Calculated properties

- GaYF₆ (space group Fm3̄m): mBEEF (remark: doubtful) mh* (harmonic average over directions) 4.042 m_e
- Cs2InBiI6 (space group R-3), (10-10) surface, 5.1 Å film: PET-OMat-S (machine-learned potential) surface formation energy 0.09 J m-2
- Ta4GaTeSe3S4 (space group R3m): PBEsol volume 21.4 Å3/atom
- ZrCu2Sn (space group P63/mmc), neutral Cu-on-Sn antisite, 32-atom cell, from the pure elements: HSE06 (remark: doubtful: it includes the strain energy of another functional's geometry) E_form 0.64 eV
- Mo₂Se₃Te (space group R3m), neutral molybdenum-site vacancy (next to 6 Se), 24-atom cell: r2SCAN+rVV10 (remark: doubtful: the moment doesn't fit the electron count, so bands are partly filled on this k-mesh) total magnetization of the cell 1.884 Bohr magnetons, maximum atom-resolved spin moment 0.348 Bohr magnetons
- Bi₄Sc₅Te (space group I4/m), neutral interstitial oxygen, 30-atom cell, from the pure elements: PBEsol E_form -2.77 eV
- Ga7Al3 (space group P-1): r2SCAN a 3.946 Å, b lattice parameter 5.860 Å, unit cell dimension c 7.875 Å
- Zn₄LaMg₈ (space group I4/mmm): PBEsol (remark: doubtful) density of states N(E) averaged over approximately EF ± 0.4 eV 0.361 states/eV per atom
- Ni3CuAl6 (space group P3m1): PBEsol density of states N(E) averaged over approximately EF ± 0.4 eV 0.231 states/eV per atom, shear modulus (VRH average) 91.98 GPa, VRH Young's modulus 225.3 GPa, elastic stiffness c11 250.8 GPa, elastic stiffness c12 83.48 GPa, elastic stiffness c13 67.79 GPa
- Ti5Co4Pd (space group P4/mmm): PBEsol a 2.889 Å, unit cell dimension c 15.77 Å
- C₂N₂H₅Cl (space group Cmc2₁), 2D form, 1 layer: HISS electron effective mass m* 2.87 m_e
- Ca3IrSn3 (space group C2/m): PBEsol (remark: without LO-TO splitting) maximum zone-center phonon frequency (no LO-TO splitting) 204 cm^-1
- HfZrTaS6 (space group P312): HSE03 density of states N(E) averaged over approximately EF ± 0.4 eV 0.354 states/eV per atom
- Sc₃Se(001) surface (space group Cmcm), 12.7 Å film: HSE06 density of states N(E) averaged over approximately EF ± 0.2 eV 0.816 states/eV per atom
- ZrRhZnIn (space group F-43m): PBEsol density of states N(E) averaged over approximately EF ± 0.4 eV 0.426 states/eV per atom
- Ni₅Ge, thin (100)-oriented layer, about 11 Å thick: PBEsol density of states N(E) averaged over approximately EF ± 0.2 eV 1.356 states/eV per atom, spin polarization near the Fermi level -42.97 %, maximum atom-resolved spin moment 0.325 Bohr magnetons